DFT results

Calculations on Fe$_{5}$Pt$_{2}$ [#12] with EAM (force field) yield a polycrystalline shear modulus in the Voigt-Reuss-Hill approximation of 89.53 GPa, a Young's modulus (Voigt–Reuss–Hill average) of 238.7 GPa, a VRH Poisson's ratio of 0.333, a polycrystalline longitudinal sound velocity of 5.122 km/s, a speed of sound (shear waves, polycrystal) of 2.563 km/s and a Debye temperature from elastic constants of 377.6 K.
Calculations on Fe$_{6}$AlSnC$_{2}$ [#225] with MACE-MPA-0 (machine-learned potential) yield a polycrystalline shear modulus in the Voigt-Reuss-Hill approximation of 109.4 GPa, a Young's modulus (Voigt–Reuss–Hill average) of 277.9 GPa, an elastic stiffness c11 of 374.3 GPa, an elastic stiffness c12 of 114.8 GPa, an elastic stiffness c44 of 97.62 GPa and a VRH Poisson's ratio of 0.270.
With MACE-MPA-0 (machine-learned potential), we obtain for Ca$_{2}$RuAgO$_{6}$ [#146] a polycrystalline shear modulus in the Voigt-Reuss-Hill approximation of 23.13 GPa, a Young's modulus (Voigt–Reuss–Hill average) of 60.14 GPa, an elastic stiffness c11 of 121.8 GPa, an elastic stiffness c12 of 73.99 GPa, an elastic stiffness c13 of 25.78 GPa and an elastic stiffness c33 of 43.97 GPa.
Calculations on Co$_{6}$Cu [#12] with MACE-MPA-0 (machine-learned potential) yield a polycrystalline shear modulus in the Voigt-Reuss-Hill approximation of 93.89 GPa, a Young's modulus (Voigt–Reuss–Hill average) of 242.0 GPa, a VRH Poisson's ratio of 0.289, a polycrystalline longitudinal sound velocity of 5.947 km/s, a speed of sound (shear waves, polycrystal) of 3.240 km/s and a Debye temperature from elastic constants of 482.9 K.
Calculations on Cd$_{5}$Pb$_{3}$S$_{7}$Te [#8] with MACE-MPA-0 (machine-learned potential) yield a polycrystalline shear modulus in the Voigt-Reuss-Hill approximation of 5.96 GPa, a Young's modulus (Voigt–Reuss–Hill average) of 16.35 GPa, a VRH Poisson's ratio of 0.372, a polycrystalline longitudinal sound velocity of 2.348 km/s, a speed of sound (shear waves, polycrystal) of 1.059 km/s and a Debye temperature from elastic constants of 114.4 K.
With SevenNet-l3i5 (machine-learned potential), we obtain for MgRu$_{2}$CoC [#123] a polycrystalline shear modulus in the Voigt-Reuss-Hill approximation of 62.45 GPa, a Young's modulus (Voigt–Reuss–Hill average) of 171.4 GPa, an elastic stiffness c11 of 366.5 GPa, an elastic stiffness c12 of 145.0 GPa, an elastic stiffness c13 of 167.9 GPa and an elastic stiffness c33 of 323.1 GPa.
Calculations on Hf2VAl [P4/mmm] with SevenNet-l3i5 (machine-learned potential) yield a polycrystalline shear modulus in the Voigt-Reuss-Hill approximation of 35.69 GPa, a Young's modulus (Voigt–Reuss–Hill average) of 98.14 GPa, an elastic stiffness c11 of 183.3 GPa, an elastic stiffness c12 of 116.8 GPa, an elastic stiffness c13 of 112.8 GPa and an elastic stiffness c33 of 141.8 GPa.
With r2SCAN meta-GGA, we obtain for Y$_{2}$Pd$_{2}$O$_{5}$ [#84] (keeping the Y$_{2}$Co$_{2}$O$_{5}$ lattice) a polycrystalline shear modulus in the Voigt-Reuss-Hill approximation of 75.03 GPa, a Young's modulus (Voigt–Reuss–Hill average) of 203.2 GPa, an elastic stiffness c11 of 328.1 GPa, an elastic stiffness c12 of 167.3 GPa and an elastic stiffness c13 of 172.1 GPa.
When unstrained CuCl (F-43m) is measured, the shear modulus is 8.9 GPa and the Young's modulus is 24.8 GPa. When unstrained CuCl (cubic, F-43m) is measured, the C12 is 36.3 GPa (single crystal, 298 K) and the C44 is 13.6 GPa (single crystal, 298 K). When unstrained CuCl (sphalerite, F-43m) is measured, the C11 is 45.4 GPa. When unstrained CuCl (zincblende, F-43m) is measured, the Poisson's ratio is 0.396 (Hill average from single-crystal stiffnesses, ultrasonic pulse). With PET-MAD-S 1.6 (machine-learned potential), we obtain for cuprous chloride [#216] (keeping the CuBr lattice) a polycrystalline shear modulus in the Voigt-Reuss-Hill approximation of 12.07 GPa, a Young's modulus (Voigt–Reuss–Hill average) of 30.17 GPa, an elastic stiffness c11 of 29.08 GPa, an elastic stiffness c12 of 15.61 GPa, an elastic stiffness c44 of 17.84 GPa and a VRH Poisson's ratio of 0.250.
With EAM (force field), we obtain for TaMoCo$_{10}$ [#148] a polycrystalline shear modulus in the Voigt-Reuss-Hill approximation of 47.94 GPa, a Young's modulus (Voigt–Reuss–Hill average) of 131.8 GPa, an elastic stiffness c11 of 245.9 GPa, an elastic stiffness c12 of 166.9 GPa, an elastic stiffness c13 of 114.5 GPa and an elastic stiffness c33 of 298.5 GPa.
With SevenNet-0 (machine-learned potential), we obtain for GaGdO$_{3}$ [#63] a polycrystalline shear modulus in the Voigt-Reuss-Hill approximation of 77.59 GPa, a Young's modulus (Voigt–Reuss–Hill average) of 202.0 GPa, a VRH Poisson's ratio of 0.302, a polycrystalline longitudinal sound velocity of 5.850 km/s, a speed of sound (shear waves, polycrystal) of 3.117 km/s and a Debye temperature from elastic constants of 460.2 K.
With PET-MAD-S 1.6 (machine-learned potential), we obtain for NbV$_{2}$Sn [#40] a polycrystalline shear modulus in the Voigt-Reuss-Hill approximation of 48.10 GPa, a Young's modulus (Voigt–Reuss–Hill average) of 130.2 GPa, a VRH Poisson's ratio of 0.353, a polycrystalline longitudinal sound velocity of 5.136 km/s, a speed of sound (shear waves, polycrystal) of 2.449 km/s and a Debye temperature from elastic constants of 323.9 K.
With PET-OMAD-S+D3(BJ) (machine-learned potential), we obtain for Na$_{2}$PtS$_{2}$ [#71] a polycrystalline shear modulus in the Voigt-Reuss-Hill approximation of 18.66 GPa, a Young's modulus (Voigt–Reuss–Hill average) of 49.84 GPa, a VRH Poisson's ratio of 0.335, a polycrystalline longitudinal sound velocity of 3.702 km/s, a speed of sound (shear waves, polycrystal) of 1.843 km/s and a Debye temperature from elastic constants of 233.0 K.
With MACE-MPA-0 (machine-learned potential), we obtain for LaAu2ZnGe [P4/nmm] a polycrystalline shear modulus in the Voigt-Reuss-Hill approximation of 21.76 GPa, a Young's modulus (Voigt–Reuss–Hill average) of 60.17 GPa, an elastic stiffness c11 of 120.7 GPa, an elastic stiffness c12 of 53.56 GPa, an elastic stiffness c13 of 78.58 GPa and an elastic stiffness c33 of 108.0 GPa.
Calculations on Y$_{2}$ScGaN$_{4}$ [#47] with PET-MAD-S 1.6 (machine-learned potential) yield a polycrystalline shear modulus in the Voigt-Reuss-Hill approximation of 112.4 GPa, a Young's modulus (Voigt–Reuss–Hill average) of 276.0 GPa, a VRH Poisson's ratio of 0.228, a polycrystalline longitudinal sound velocity of 7.516 km/s, a speed of sound (shear waves, polycrystal) of 4.463 km/s and a Debye temperature from elastic constants of 628.7 K.
With MACE-MPA-0 (machine-learned potential), we obtain for Sc6RuSe2 [P-62m] a polycrystalline shear modulus in the Voigt-Reuss-Hill approximation of 30.55 GPa, a Young's modulus (Voigt–Reuss–Hill average) of 80.91 GPa, an elastic stiffness c11 of 105.9 GPa, an elastic stiffness c12 of 69.97 GPa, an elastic stiffness c13 of 57.92 GPa and an elastic stiffness c33 of 108.1 GPa.